DFT results

| crystal | space group | case | theory | substitution energy E_sub [eV] |
|---|---|---|---|---|
| CsCl-type RhIn | Pm-3m | Mn substituting for Rh, 1 in 16 | r2SCAN | 2.23 |